DFT results

| formula | system | method | remark | transition-state C–H bond length for the bond being broken [Å] | magnitude of the imaginary vibrational wavenumber at the saddle point, slab kept rigid [cm⁻¹] | transition-state net Bader charge of the adsorbate [e] | zero-point energy contribution to the forward activation barrier [eV] |
|---|---|---|---|---|---|---|---|
| reaction Ru(dmbd)(CO)3* → Ru(CH3C(CH)C(CH2)CH3)(CO)3* + H* on Ru(10-11) | dmbd: 2,3-dimethylbutadiene | rev-vdW-DF2 | it probably has a faster way to split | 1.55 | 935 | -1.23 | -0.15 |